Computed values

PET-MAD-S 1.6 (machine-learned potential) predicts that CaHe2SnF6 in Fm-3m, No. 225 has a shear modulus (Hill average) of 21.64 GPa, a Young's modulus (Hill average) of 57.38 GPa, an elastic constant C11 of 142.8 GPa, an elastic constant C12 of 10.99 GPa, an elastic constant C44 of 7.89 GPa and a Poisson's ratio (Hill average) of 0.326.
MACE-MPA-0 (machine-learned potential) gives MgTiZn in P4/nmm, No. 129 (remark: doubtful: it relaxed to a cell whose proportions differ from the given one's by over 8%) a shear modulus (Hill average) of 21.15 GPa, a Young's modulus (Hill average) of 57.22 GPa, an elastic constant C11 of 93.17 GPa, an elastic constant C12 of 37.51 GPa, an elastic constant C13 of 63.95 GPa and an elastic constant C33 of 67.12 GPa.
PBEsol predicts that BaB2SiTe6 in P1 has a shear modulus (Hill average) of 16.80 GPa, a Young's modulus (Hill average) of 42.74 GPa, a Poisson's ratio (Hill average) of 0.272, a longitudinal speed of sound in a polycrystal of 3.077 km/s and a transverse speed of sound in a polycrystal of 1.723 km/s.
PET-MAD-S 1.6 (machine-learned potential) gives LaZnGa in Imm2, No. 44 a shear modulus (Hill average) of 24.49 GPa, a Young's modulus (Hill average) of 59.11 GPa, a highest zone-centre vibration of the computed cell of 171.1 cm⁻¹, a Poisson's ratio (Hill average) of 0.207, a longitudinal speed of sound in a polycrystal of 3.148 km/s and a transverse speed of sound in a polycrystal of 1.913 km/s.
MACE-MPA-0 (machine-learned potential) gives BaPb3O4 in I4mm, No. 107 (remark: doubtful: the cell is unstable against strain in DFT) a shear modulus (Hill average) of 8.28 GPa, a Young's modulus (Hill average) of 22.69 GPa, an elastic constant C11 of 95.62 GPa, an elastic constant C12 of 5.04 GPa, an elastic constant C13 of 15.15 GPa and an elastic constant C33 of 30.42 GPa.
PET-OMat-S (machine-learned potential) predicts that TaMoPtNi in Pmmm, No. 47 has a shear modulus (Hill average) of 94.62 GPa, a Young's modulus (Hill average) of 249.6 GPa, a Poisson's ratio (Hill average) of 0.319, a longitudinal speed of sound in a polycrystal of 4.902 km/s, a transverse speed of sound in a polycrystal of 2.528 km/s and an elastic Debye temperature of 342.6 K.
PET-OMAD-S+D3(BJ) (machine-learned potential) predicts that BiSb3Se2Te4 in Pm, No. 6 has a shear modulus (Hill average) of 20.71 GPa, a Young's modulus (Hill average) of 54.16 GPa, a highest zone-centre vibration of the computed cell of 172.1 cm⁻¹, an energy of mixing from Sb2SeTe2 and Bi2SeTe2 in the R-3m structure of 0.133 meV/atom and a Poisson's ratio (Hill average) of 0.307.
PBEsol predicts that Na6OTe2 in Fm-3m, No. 225 has a shear modulus (Hill average) of 11.22 GPa, a Young's modulus (Hill average) of 28.36 GPa, an elastic constant C11 of 39.99 GPa, an elastic constant C12 of 10.02 GPa and an elastic constant C44 of 9.23 GPa.
PBEsol gives ordered TaAs1.25P0.75 in P1, No. 1 a shear modulus (Hill average) of 110.7 GPa, a Young's modulus (Hill average) of 269.2 GPa, a highest zone-centre vibration of the computed cell of 371.7 cm⁻¹, an energy of mixing from TaAs2 and TaP2 in the C2/m structure of 14.00 meV/atom, a Poisson's ratio (Hill average) of 0.216 and a longitudinal speed of sound in a polycrystal of 5.590 km/s.
PET-OMat-S (machine-learned potential) predicts that La2Rh4NiPtB2 in I4/mmm, No. 139 has a shear modulus (Hill average) of 55.45 GPa, a Young's modulus (Hill average) of 149.0 GPa, a highest zone-centre vibration of the computed cell of 594.3 cm⁻¹, an energy of mixing from LaRh2PtB and LaRh2NiB in the P4/mmm structure of -1.934 meV/atom, a Poisson's ratio (Hill average) of 0.343 and a longitudinal speed of sound in a polycrystal of 4.749 km/s.
SevenNet-l3i5+D3(BJ) (machine-learned potential) predicts that Ba2CaB2SeS5 in Cm, No. 8 has a shear modulus (Hill average) of 15.51 GPa, a Young's modulus (Hill average) of 41.42 GPa, a highest zone-centre vibration of the computed cell of 869.4 cm⁻¹, an energy of mixing from Ba2CaB2S6 and Ba2CaB2Se6 in the C2/m structure of -1.852 meV/atom, a Poisson's ratio (Hill average) of 0.335 and a longitudinal speed of sound in a polycrystal of 4.160 km/s.
PET-OMat-S (machine-learned potential) gives MgZn8 in I4/mmm, No. 139 a shear modulus (Hill average) of 8.56 GPa, a Young's modulus (Hill average) of 24.61 GPa, an elastic constant C11 of 73.45 GPa, an elastic constant C12 of 66.64 GPa, an elastic constant C13 of 53.80 GPa and an elastic constant C33 of 90.66 GPa.
PET-OMAD-S (machine-learned potential) predicts that Ca2PdSi in Amm2 has a shear modulus (Hill average) of 19.00 GPa, a Young's modulus (Hill average) of 50.42 GPa, a Poisson's ratio (Hill average) of 0.327, a longitudinal speed of sound in a polycrystal of 4.454 km/s, a transverse speed of sound in a polycrystal of 2.259 km/s and an elastic Debye temperature of 261.6 K.
PET-OMAD-S (machine-learned potential) predicts that ε-HfH2 in I4/mmm has a shear modulus (Hill average) of 30.74 GPa, a Young's modulus (Hill average) of 86.49 GPa, an elastic constant C11 of 216.2 GPa, an elastic constant C12 of 135.6 GPa, an elastic constant C13 of 133.5 GPa and an elastic constant C33 of 169.8 GPa.
PBEsol gives LiBa2CuO4 in P4/mmm, No. 123 a shear modulus (Hill average) of 38.53 GPa, a Young's modulus (Hill average) of 101.2 GPa, an elastic constant C11 of 183.2 GPa, an elastic constant C12 of 33.47 GPa, an elastic constant C13 of 52.57 GPa and an elastic constant C33 of 171.6 GPa.
PET-MAD-S 1.6 (machine-learned potential) predicts that Pb5C4Ge in I-4, No. 82 has a shear modulus (Hill average) of 41.38 GPa, a Young's modulus (Hill average) of 104.0 GPa, an elastic constant C11 of 116.5 GPa, an elastic constant C12 of 43.03 GPa, an elastic constant C13 of 53.61 GPa and an elastic constant C33 of 107.8 GPa.
PET-OMat-S+D3(BJ) (machine-learned potential) gives KLi2LaP2 in P-3m1, No. 164 a shear modulus (Hill average) of 32.31 GPa, a Young's modulus (Hill average) of 76.42 GPa, an elastic constant C11 of 104.2 GPa, an elastic constant C12 of 14.58 GPa, an elastic constant C13 of 20.52 GPa and an elastic constant C33 of 54.65 GPa.
PET-OMAD-S (machine-learned potential) gives SrCa2Au3 in P4/mmm a shear modulus (Hill average) of 21.79 GPa, a Young's modulus (Hill average) of 57.13 GPa, an elastic constant C11 of 74.62 GPa, an elastic constant C12 of 37.52 GPa, an elastic constant C13 of 38.49 GPa and an elastic constant C33 of 75.56 GPa.
HSE06 predicts that Sn6SiGe5 in Cm, No. 8 has a shear modulus (Hill average) of 38.47 GPa, a Young's modulus (Hill average) of 93.77 GPa, a highest zone-centre vibration of the computed cell of 374.4 cm⁻¹, an energy of mixing from SnGe and SnSi in the Imm2 structure of -0.714 meV/atom, a Poisson's ratio (Hill average) of 0.219 and a Vickers hardness (empirical estimate) of 5.809 GPa.
PET-MAD-S 1.6 (machine-learned potential) gives Mg2Cd4S3Se3 in P3m1, No. 156 a shear modulus (Hill average) of 17.14 GPa, a Young's modulus (Hill average) of 46.48 GPa, an elastic constant C11 of 78.17 GPa, an elastic constant C12 of 44.31 GPa, an elastic constant C13 of 38.98 GPa and an elastic constant C33 of 84.18 GPa.
PET-MAD-S 1.6 (machine-learned potential) predicts that Lu6P3TeSe2 in C2/m, No. 12 has a shear modulus (Hill average) of 50.31 GPa, a Young's modulus (Hill average) of 126.4 GPa, a Poisson's ratio (Hill average) of 0.256, a longitudinal speed of sound in a polycrystal of 4.161 km/s, a transverse speed of sound in a polycrystal of 2.383 km/s and an elastic Debye temperature of 280.0 K.
PET-OMAD-S (machine-learned potential) predicts that ordered Sn0.1875Si0.3125Ge0.5 in R3m, No. 160 has a shear modulus (Hill average) of 31.43 GPa, a Young's modulus (Hill average) of 80.84 GPa, an elastic constant C11 of 109.4 GPa, an elastic constant C12 of 41.10 GPa, an elastic constant C13 of 35.90 GPa and an elastic constant C33 of 122.8 GPa.
PBEsol predicts that Mg3ZnGe2O8 in P-3m1, No. 164 has a shear modulus (Hill average) of 46.08 GPa, a Young's modulus (Hill average) of 122.5 GPa, an elastic constant C11 of 162.4 GPa, an elastic constant C12 of 97.27 GPa and an elastic constant C13 of 64.81 GPa.
PBEsol gives LiNbOsSi in F-43m, No. 216 a shear modulus (Hill average) of 99.26 GPa, a Young's modulus (Hill average) of 256.8 GPa, an elastic constant C11 of 288.3 GPa, an elastic constant C12 of 166.5 GPa, an elastic constant C44 of 137.7 GPa and a Poisson's ratio (Hill average) of 0.293.